Relaxed structures from a DFT study of S on Te's site at the Te core of the 30° Shockley partial in CdTe (F-43m)

They can include metastable forms and reference structures, such as a clean host or a free molecule. Learned potentials proposed many of the starting structures, and made any amorphous part.

The defect in the dipole's cell (Cd288STe287, charge +1, net moment 1 μB), relaxed in r2SCAN:
576
Lattice="24.8616 -22.7179 1.0841 23.4425 22.7179 -1.3517 0 0 18.5481" pbc="T T T"
Cd 33.18 11.87 -0.662
Cd 17.09 11.766 -0.555
Te 17.127 14.628 -0.55
Te 27.886 7.086 -0.455
Cd 22.485 8 -0.452
Cd 30.542 8.059 -0.528
Te 22.478 10.844 -0.488
Te 30.521 10.885 -0.548
Cd 25.154 11.799 -0.487
Te 25.176 14.639 -0.459
Cd 19.82 15.56 -0.469
Cd 27.853 15.606 -0.501
Cd 27.954 4.255 -0.362
Te 19.89 18.412 -0.383
Te 27.902 18.441 -0.408
Cd 22.587 19.377 -0.359
Cd 25.513 0.466 -0.154
Te 30.858 -0.51 -0.143
Cd 33.471 0.512 -0.143
Cd 31.093 -3.349 0.098
Te 36.622 -4.203 0.199
Te 17.769 -8.042 0.34
Cd 36.6 -7.089 0.318
Cd 15.023 -3.231 0.31
Cd 12.399 -7.036 0.595
Cd 39.334 -3.38 0.608
Te 9.738 -8.031 0.741
Te 12.37 -4.231 0.658
Cd 7.134 -3.291 0.865
Te 39.6 -0.502 0.919
Te 47.623 -0.497 0.883
Cd 44.97 0.468 0.931
Te 7.305 -0.458 0.973
Cd 4.657 0.494 1.074
Te 4.895 3.326 1.325
Cd 7.618 4.229 1.326
Cd 39.957 4.376 1.328
Te 7.666 7.085 1.438
Te 39.931 7.179 1.411
Cd 37.232 0.755 1.567
Te 13.129 3.201 1.627
Te 37.254 3.511 1.64
Cd 10.368 7.993 1.552
Cd 34.536 8.126 1.63
Te 34.531 10.938 1.647
Cd 13.07 11.797 1.635
Te 15.768 7.052 1.728
Cd 15.786 4.193 1.77
Te 31.898 7.113 1.788
Cd 18.449 7.989 1.814
Te 18.448 10.844 1.771
Te 26.503 10.862 1.83
Cd 21.131 11.784 1.828
Cd 29.172 11.826 1.775
Te 21.164 14.632 1.849
Te 29.18 14.657 1.812
Cd 13.581 0.331 1.915
Te 21.259 3.299 1.926
Cd 31.93 4.291 1.869
Te 23.856 7.076 1.872
Cd 26.525 8.027 1.86
Cd 23.849 15.587 1.864
Cd 26.601 19.409 1.921
Te 29.303 3.29 1.965
Cd 23.927 4.238 1.962
Te 23.916 18.43 1.952
Cd 21.48 0.469 2.134
Te 18.835 -0.489 2.161
Te 26.854 -0.492 2.183
Te 34.861 -0.501 2.188
Cd 29.506 0.463 2.166
Cd 24.415 -18.447 2.45
Te 24.371 -4.256 2.371
Te 32.49 -4.265 2.432
Cd 18.998 -3.308 2.421
Cd 27.043 -3.327 2.363
Te 21.728 -19.419 2.519
Te 24.479 -15.61 2.532
Cd 27.166 -14.661 2.507
Te 27.18 -11.818 2.523
Cd 29.867 -10.89 2.541
Te 21.779 -8.027 2.536
Te 29.85 -8.039 2.488
Cd 24.453 -7.091 2.478
Cd 32.537 -7.128 2.545
Cd 35.181 -3.37 2.48
Cd 19.177 -14.616 2.627
Te 35.247 -11.86 2.619
Cd 21.824 -10.857 2.567
Te 16.36 -4.286 2.585
Te 19.145 -11.797 2.671
Te 37.948 -8.047 2.651
Cd 16.417 -7.1 2.658
Cd 13.768 -10.848 2.839
Cd 40.646 -7.151 2.85
Te 13.746 -8.033 2.884
Te 40.704 -4.284 2.926
Cd 43.421 -3.364 3.02
Cd 11.111 -3.283 3.026
Cd 8.407 -7.087 3.068
Te 8.438 -4.264 3.166
Te 11.174 -0.467 3.23
Te 43.607 -0.514 3.234
Cd 40.994 0.516 3.245
Cd 8.562 0.549 3.305
Te 3.359 -0.469 3.424
Cd 0.692 0.473 3.469
Te 41.192 3.321 3.631
Te 8.96 3.349 3.676
Cd 38.589 8.121 3.74
Cd 11.716 4.213 3.858
Te 11.705 7.068 3.895
Te 35.903 7.211 3.938
Cd 35.856 4.415 3.971
Cd 14.402 7.978 4.035
Te 14.411 10.847 3.969
Cd 33.176 11.859 3.976
Te 17.218 3.297 4.126
Te 19.82 7.08 4.147
Cd 30.536 8.052 4.109
Te 30.516 10.879 4.089
Cd 17.098 11.775 4.085
Te 17.131 14.635 4.088
Cd 27.859 15.614 4.138
Te 33.284 3.319 4.194
Cd 19.888 4.238 4.231
Te 27.88 7.08 4.181
Cd 22.499 8.013 4.188
Te 22.483 10.856 4.15
Cd 25.161 11.807 4.151
Te 25.182 14.647 4.18
Cd 19.825 15.563 4.169
Te 27.919 18.452 4.23
Te 25.289 3.291 4.295
Cd 27.944 4.248 4.275
Te 19.892 18.415 4.253
Cd 22.589 19.376 4.275
Te 14.924 -0.518 4.407
Te 22.821 -0.481 4.482
Te 30.864 -0.51 4.5
Cd 17.534 0.488 4.483
Cd 25.482 0.46 4.484
Cd 33.477 0.513 4.497
Cd 28.434 -18.451 4.737
Te 20.346 -4.256 4.749
Te 28.416 -4.266 4.692
Cd 23.008 -3.311 4.682
Cd 31.095 -3.349 4.736
Te 25.738 -19.407 4.759
Cd 20.438 -18.434 4.845
Te 28.504 -15.608 4.821
Cd 31.205 -14.687 4.847
Cd 25.836 -10.876 4.84
Te 25.806 -8.036 4.799
Cd 28.485 -7.11 4.8
Te 36.621 -4.206 4.835
Te 20.474 -15.606 4.937
Cd 23.157 -14.65 4.855
Te 23.155 -11.815 4.883
Te 31.221 -11.832 4.859
Cd 33.916 -10.916 4.94
Te 33.916 -8.046 4.872
Cd 20.424 -7.085 4.855
Cd 15.032 -3.293 4.902
Cd 17.798 -10.852 4.995
Te 17.756 -8.031 4.984
Cd 36.599 -7.092 4.954
Te 15.117 -11.783 5.149
Cd 12.42 -7.122 5.231
Cd 39.333 -3.381 5.245
Te 12.41 -4.308 5.311
Te 9.736 -8.041 5.376
Cd 7.156 -3.291 5.498
Te 47.621 -0.497 5.501
Te 39.601 -0.503 5.556
Cd 12.524 0.378 5.629
Cd 44.968 0.469 5.558
Te 7.383 -0.455 5.7
Cd 4.708 0.486 5.764
Te 4.91 3.324 5.973
Cd 7.621 4.253 6.003
Cd 39.956 4.38 5.965
Te 39.928 7.184 6.047
Te 7.673 7.101 6.098
Cd 37.236 0.758 6.207
Te 13.032 3.19 6.175
Cd 10.388 7.971 6.241
Te 37.254 3.513 6.277
Cd 34.533 8.12 6.266
Te 34.53 10.931 6.284
Cd 13.067 11.803 6.276
Cd 15.738 4.114 6.394
Te 15.738 6.996 6.364
Te 31.895 7.108 6.424
Te 18.437 10.822 6.409
Cd 29.172 11.826 6.413
Cd 31.927 4.287 6.505
Te 23.855 7.072 6.512
Cd 18.415 7.962 6.454
Cd 26.524 8.024 6.498
Te 26.503 10.86 6.468
Cd 21.12 11.769 6.467
Te 21.157 14.62 6.487
Te 29.183 14.658 6.45
Cd 23.841 15.578 6.502
Te 21.252 3.294 6.572
Te 29.298 3.286 6.601
Cd 23.923 4.234 6.605
Te 23.909 18.422 6.588
Cd 26.594 19.395 6.558
Te 18.812 -0.492 6.834
Te 26.844 -0.496 6.814
Te 34.866 -0.502 6.827
Cd 21.471 0.466 6.797
Cd 29.497 0.46 6.801
Te 24.37 -4.259 7.005
Cd 27.042 -3.329 7.001
Cd 24.417 -18.448 7.08
Cd 27.166 -14.661 7.137
Te 29.853 -8.041 7.123
Cd 24.451 -7.095 7.114
Te 32.493 -4.266 7.069
Cd 35.184 -3.371 7.118
Cd 18.982 -3.326 7.062
Te 21.73 -19.419 7.153
Te 24.48 -15.611 7.165
Te 27.181 -11.819 7.157
Cd 21.822 -10.857 7.205
Cd 29.868 -10.891 7.17
Te 21.775 -8.027 7.173
Cd 32.539 -7.128 7.178
Cd 19.176 -14.615 7.263
Te 35.252 -11.875 7.271
Te 19.143 -11.796 7.305
Te 37.947 -8.043 7.29
Cd 16.408 -7.077 7.304
Te 16.328 -4.259 7.251
Cd 13.771 -10.861 7.485
Te 13.748 -8.046 7.549
Cd 40.647 -7.149 7.487
Te 40.705 -4.282 7.563
Cd 8.414 -7.092 7.708
Cd 43.421 -3.361 7.656
Cd 11.135 -3.334 7.655
Te 8.45 -4.264 7.806
Te 43.613 -0.512 7.868
Cd 40.998 0.516 7.88
Te 11.427 -0.552 8.01
Te 3.313 -0.48 8.044
Cd 0.655 0.48 8.095
Cd 8.732 0.489 8.054
Te 8.98 3.307 8.332
Te 41.193 3.321 8.265
Cd 38.587 8.118 8.38
Cd 11.75 4.065 8.545
Cd 35.854 4.414 8.609
Te 11.724 6.963 8.555
Te 35.901 7.21 8.577
Te 14.406 10.832 8.604
Cd 33.169 11.84 8.613
Cd 14.391 7.963 8.67
Cd 30.533 8.044 8.746
Te 30.508 10.87 8.727
Cd 17.092 11.768 8.72
Te 17.127 14.629 8.724
Te 17.148 3.271 8.773
Te 33.282 3.317 8.83
Te 19.8 7.049 8.78
Te 27.876 7.076 8.819
Cd 22.48 7.993 8.823
Te 22.474 10.838 8.787
Cd 25.151 11.794 8.788
Te 25.174 14.635 8.816
Cd 19.82 15.561 8.805
Cd 27.851 15.601 8.777
Te 25.287 3.288 8.934
Cd 19.84 4.2 8.868
Cd 27.943 4.245 8.913
Te 19.889 18.413 8.889
Te 27.906 18.438 8.867
Cd 22.585 19.376 8.911
Te 14.656 -0.588 9.102
Te 22.823 -0.488 9.124
Te 30.861 -0.513 9.133
Cd 17.346 0.45 9.074
Cd 25.485 0.459 9.122
Cd 33.474 0.512 9.132
Te 28.417 -4.27 9.327
Cd 23.009 -3.319 9.316
Te 25.731 -19.405 9.395
Cd 28.427 -18.447 9.372
Te 25.807 -8.038 9.433
Cd 28.488 -7.116 9.437
Te 20.344 -4.256 9.385
Cd 31.096 -3.352 9.373
Cd 20.44 -18.436 9.481
Te 28.496 -15.605 9.455
Cd 23.16 -14.653 9.49
Cd 31.188 -14.665 9.49
Te 23.157 -11.818 9.517
Te 31.217 -11.816 9.498
Cd 25.838 -10.878 9.476
Te 33.916 -8.038 9.509
Cd 20.423 -7.086 9.494
Te 36.623 -4.205 9.473
Te 20.476 -15.607 9.571
Cd 17.797 -10.853 9.63
Cd 33.913 -10.903 9.575
Te 17.754 -8.031 9.618
Cd 36.601 -7.09 9.594
Cd 14.971 -3.342 9.607
Te 15.118 -11.786 9.796
Cd 12.398 -7.143 9.893
Cd 39.334 -3.381 9.882
Te 9.719 -8.061 10.019
Te 12.35 -4.336 10.005
Cd 7.146 -3.316 10.148
Te 47.619 -0.497 10.141
Te 39.6 -0.502 10.191
Cd 44.967 0.468 10.198
Te 7.298 -0.476 10.296
Cd 4.645 0.497 10.367
Te 4.897 3.327 10.605
Cd 7.607 4.258 10.641
Cd 39.956 4.376 10.6
Te 7.666 7.104 10.722
Te 39.93 7.179 10.684
Cd 37.234 0.755 10.84
Cd 10.382 7.976 10.844
Te 13.119 3.187 10.931
Te 37.254 3.511 10.913
Cd 34.534 8.121 10.907
Te 34.529 10.932 10.925
Cd 13.07 11.793 10.915
Te 15.762 7.051 11.009
Te 18.445 10.839 11.046
Cd 15.77 4.195 11.087
Cd 31.928 4.287 11.143
Te 23.845 7.064 11.148
Te 31.895 7.108 11.062
Cd 18.445 7.985 11.094
Cd 26.515 8.016 11.136
Te 26.496 10.852 11.106
Cd 21.128 11.779 11.103
Cd 29.165 11.815 11.052
Te 21.159 14.627 11.123
Te 29.173 14.646 11.09
Cd 23.843 15.583 11.139
Te 21.234 3.289 11.204
Te 29.3 3.286 11.237
Cd 23.909 4.224 11.238
Te 23.907 18.426 11.223
Cd 26.591 19.404 11.194
Te 18.734 -0.486 11.42
Te 26.85 -0.498 11.447
Cd 21.409 0.455 11.401
Cd 29.502 0.46 11.437
Te 34.864 -0.502 11.463
Cd 13.581 0.367 11.486
Te 24.371 -4.26 11.64
Cd 27.043 -3.332 11.634
Cd 24.416 -18.447 11.722
Cd 24.454 -7.095 11.749
Te 32.493 -4.267 11.707
Cd 18.982 -3.309 11.693
Te 21.729 -19.42 11.791
Te 24.479 -15.611 11.804
Cd 27.167 -14.662 11.779
Te 27.181 -11.819 11.796
Cd 21.824 -10.861 11.839
Cd 29.869 -10.893 11.818
Te 21.78 -8.031 11.807
Te 29.852 -8.042 11.763
Cd 32.539 -7.129 11.819
Cd 35.183 -3.371 11.755
Cd 19.177 -14.618 11.897
Te 35.251 -11.873 11.898
Te 19.144 -11.799 11.938
Te 37.947 -8.051 11.927
Cd 16.407 -7.105 11.948
Te 16.343 -4.285 11.894
Cd 13.768 -10.859 12.132
Cd 40.645 -7.153 12.125
Te 13.743 -8.045 12.207
Te 40.703 -4.285 12.2
Cd 43.419 -3.365 12.293
Cd 8.402 -7.104 12.352
Cd 11.097 -3.296 12.362
Te 8.428 -4.283 12.455
Te 43.607 -0.515 12.504
Cd 40.993 0.514 12.517
Cd 8.567 0.533 12.633
Te 3.323 -0.473 12.691
Te 11.164 -0.5 12.707
Cd 0.664 0.475 12.736
Te 41.191 3.319 12.902
Te 8.952 3.339 12.963
Cd 38.59 8.114 13.018
Cd 11.714 4.167 13.193
Cd 35.856 4.413 13.246
Te 11.707 7.033 13.186
Te 35.903 7.208 13.214
Te 14.408 10.833 13.248
Cd 14.397 7.963 13.328
Cd 33.177 11.862 13.254
Te 17.204 3.283 13.422
Te 19.813 7.072 13.426
Cd 30.536 8.053 13.383
Te 22.477 10.848 13.425
Te 30.517 10.879 13.365
Cd 17.093 11.767 13.363
Cd 25.154 11.799 13.427
Te 17.127 14.628 13.362
Cd 19.82 15.559 13.443
Cd 27.849 15.604 13.416
Te 33.283 3.318 13.468
Cd 19.874 4.231 13.521
Cd 27.943 4.247 13.547
Te 27.88 7.079 13.454
Cd 22.492 8.006 13.465
Te 25.173 14.638 13.455
Te 19.887 18.411 13.527
Te 27.895 18.438 13.502
Cd 22.583 19.375 13.548
Te 25.287 3.29 13.565
Te 22.81 -0.482 13.726
Cd 25.473 0.459 13.741
Te 30.864 -0.51 13.769
Cd 17.524 0.474 13.817
Cd 33.477 0.513 13.77
Cd 23.007 -3.31 13.948
Te 14.888 -0.489 13.9
Te 25.732 -19.406 14.034
Cd 28.429 -18.448 14.018
Te 20.346 -4.255 14.009
Te 28.416 -4.266 13.965
Cd 31.095 -3.349 14.009
Cd 20.437 -18.436 14.117
Te 28.5 -15.605 14.095
Cd 23.157 -14.651 14.127
Cd 31.202 -14.688 14.14
Te 31.219 -11.833 14.138
Cd 25.836 -10.876 14.113
Te 25.806 -8.036 14.07
Te 33.916 -8.048 14.146
Cd 20.427 -7.084 14.124
Cd 28.486 -7.11 14.073
Te 36.622 -4.207 14.11
Te 20.474 -15.607 14.207
Te 23.155 -11.817 14.154
Cd 33.915 -10.917 14.213
Cd 36.598 -7.093 14.229
Cd 15.012 -3.291 14.219
Cd 17.803 -10.862 14.267
Te 17.765 -8.043 14.256
Te 15.122 -11.791 14.435
Cd 12.41 -7.079 14.545
Cd 39.334 -3.382 14.52
Te 9.737 -8.038 14.66
Te 12.386 -4.268 14.666
Cd 7.126 -3.293 14.78
Te 39.603 -0.504 14.831
Te 47.61 -0.498 14.775
Cd 44.96 0.469 14.833
Te 7.29 -0.466 14.958
Cd 4.649 0.497 15.037
Te 4.9 3.329 15.25
Cd 39.958 4.374 15.239
Cd 12.441 0.234 15.273
Cd 7.631 4.221 15.316
Te 39.932 7.176 15.322
Te 7.67 7.079 15.379
Cd 37.236 0.754 15.481
Te 13.014 3.107 15.498
Cd 10.378 7.969 15.513
Cd 34.535 8.125 15.542
Te 37.255 3.51 15.552
Te 15.73 6.955 15.646
Te 34.533 10.936 15.561
Cd 13.065 11.8 15.551
Cd 15.72 4.056 15.719
Te 31.897 7.111 15.698
Cd 18.399 7.945 15.734
Te 18.431 10.808 15.684
Te 26.508 10.865 15.742
Cd 21.112 11.762 15.742
Cd 29.177 11.834 15.688
Te 29.19 14.665 15.724
Te 21.268 3.299 15.846
Cd 31.928 4.29 15.778
Te 23.862 7.079 15.786
Cd 26.531 8.03 15.773
Te 21.151 14.614 15.761
Cd 23.833 15.574 15.776
Cd 26.583 19.391 15.832
Te 29.301 3.289 15.872
Cd 23.933 4.242 15.879
Te 23.898 18.418 15.862
Te 18.868 -0.484 16.124
Te 26.844 -0.492 16.073
Te 34.865 -0.502 16.1
Cd 21.509 0.47 16.064
Cd 29.497 0.462 16.069
Te 24.369 -4.255 16.273
Te 32.491 -4.264 16.343
Cd 18.991 -3.312 16.326
Cd 27.041 -3.325 16.271
Te 21.725 -19.42 16.427
Cd 24.411 -18.446 16.355
Te 24.476 -15.609 16.44
Cd 27.163 -14.659 16.413
Te 27.178 -11.817 16.432
Cd 29.866 -10.889 16.447
Te 21.779 -8.026 16.443
Te 29.851 -8.039 16.398
Cd 24.452 -7.091 16.385
Cd 35.183 -3.371 16.391
Cd 19.18 -14.621 16.537
Te 35.249 -11.877 16.543
Cd 21.825 -10.856 16.477
Cd 32.537 -7.126 16.45
Te 16.357 -4.28 16.523
Te 19.149 -11.802 16.578
Te 37.946 -8.046 16.564
Cd 16.42 -7.087 16.577
Cd 13.769 -10.85 16.764
Te 13.755 -8.037 16.835
Cd 40.646 -7.151 16.762
Te 40.705 -4.283 16.838
Cd 43.422 -3.362 16.932
Cd 11.062 -3.083 16.942
Cd 8.417 -7.063 16.985
Te 8.445 -4.242 17.08
Te 43.615 -0.513 17.148
S 11.156 -0.602 17.232
Cd 8.851 0.342 17.228
Cd 40.999 0.514 17.157
Te 3.284 -0.485 17.325
Cd 0.635 0.48 17.374
Te 41.193 3.319 17.542
Te 8.986 3.213 17.602
Cd 38.59 8.114 17.652
Cd 11.717 4.074 17.817
Te 11.716 6.97 17.825
Cd 35.855 4.413 17.883
Te 35.902 7.209 17.85
Cd 14.388 7.956 17.938
Te 14.405 10.827 17.876
Te 14.758 -0.555 18.141
Te 17.191 3.229 18.054
Te 33.282 3.319 18.104
Cd 19.848 4.205 18.139
Te 19.809 7.054 18.053
Te 25.301 3.296 18.206
Te 22.86 -0.483 18.393
Cd 17.355 0.368 18.407
Cd 28.418 -18.445 18.646
Te 28.413 -4.265 18.601
Cd 23.014 -3.315 18.589
Te 25.723 -19.404 18.669
Te 28.492 -15.602 18.73
Te 25.804 -8.034 18.708
Cd 28.485 -7.11 18.711
Te 20.354 -4.255 18.653
Cd 20.439 -18.435 18.757
Te 20.477 -15.607 18.848
Cd 23.159 -14.651 18.766
Cd 31.187 -14.669 18.762
Te 23.156 -11.815 18.793
Te 31.215 -11.818 18.771
Cd 25.837 -10.875 18.752
Cd 33.908 -10.897 18.843
Te 33.914 -8.033 18.781
Cd 20.431 -7.081 18.765
Cd 17.804 -10.861 18.903
Te 15.124 -11.791 19.065
